Calculated properties

V<sub>2</sub>NP (P6<sub>3</sub>/mmc) / LDA / volume 10.4 Å³ per atom
MoWO<sub>5</sub> (molybdenum tungsten oxide) (Amm2) / TPSS (remark: doubtful: it includes the strain energy of another functional's geometry) / energy of formation -1.94 eV per atom
Hg<sub>5</sub>MgSe<sub>4</sub>Te<sub>2</sub> (P31m) / GGA-PBEsol / elastic constant C44 11.31 GPa / highest zone-centre vibration of the computed cell 250.0 cm⁻¹ / Poisson's ratio (Hill average) 0.370 / longitudinal speed of sound in a polycrystal 2.949 km/s / transverse speed of sound in a polycrystal 1.339 km/s / elastic Debye temperature 144.2 K
Ba2SrIn2As4 (C2/m) / PET-MAD-S 1.6 (machine-learned potential) / volume 30.4 Å³ per atom
CsCa<sub>2</sub>TaO<sub>5</sub> (cesium calcium tantalum oxide) (Immm) / HSE06 / elastic Debye temperature 433.4 K
TiSe2 (P63mc), +0.8% biaxial strain in the (0001) plane / r2SCAN+D3(BJ) (remark: without LO-TO splitting) / top optical phonon 313 cm⁻¹
ZrTi<sub>3</sub>Si<sub>4</sub> (zirconium titanium silicide) (Cm), uniaxial [100] strain of -2% / MACE-MPA-0 (machine-learned potential) / lowest optical phonon at the zone centre (negative if imaginary) 116.9 cm⁻¹
BaLuTe<sub>2</sub> (barium lutetium telluride) (P4/mmm) / MACE-MPA-0 (machine-learned potential) / shear modulus (Hill average) 19.40 GPa / Young's modulus (Hill average) 50.16 GPa / elastic constant C11 64.53 GPa / elastic constant C12 47.01 GPa / elastic constant C13 8.12 GPa / elastic constant C33 107.0 GPa
intermetallic CaScAu<sub>2</sub>Pb<sub>2</sub> (P-3m1) / HSE06 / volume 24.3 Å³ per atom
Hf2ZrS3Se3 (P3m1), at 1 GPa / MACE-MPA-0+D3(BJ) (machine-learned potential) / volume 22.4 Å³ per atom
NaICl<sub>2</sub> (C2/c) / HSE06 / lattice constant a 15.12 Å / lattice constant b 4.311 Å / lattice constant c 8.158 Å / density 2.856 g/cm³ / mean distance to the nearest neighbour 2.615 Å / β of the conventional cell 105.1 °
CaBaLi<sub>2</sub>SbAs (C2/m) / HSE06 / highest zone-centre vibration of the computed cell 397.9 cm⁻¹ / energy of mixing from Li2BaCaAs2 and Li2BaCaSb2 in the P-3m1 structure 14.45 meV/atom
Zn<sub>5</sub>MgS<sub>4</sub>Te<sub>2</sub> (Cm) / GGA-PBEsol (remark: doubtful) / static permittivity 9.7
Fe2CoGa (F-43m) / revTPSS / density of states within about 0.2 eV of the Fermi level 0.822 states/eV per atom / mean Fermi velocity 2.686 10⁵ m/s / spin polarisation near the Fermi level -37.86 % / largest spin moment on one atom 2.519 μB
HfGeO4 (I41/amd) / HSE06+BSE / refractive index at 589 nm with excitons 2.013
Mg<sub>3</sub>HgS<sub>4</sub> (magnesium mercury sulfide) (P-43m), +3% biaxial strain parallel to (110), zero out-of-plane strain / EV93 / mean electronic relative permittivity 4.505 / long-wavelength refractive index (mean over directions) 2.123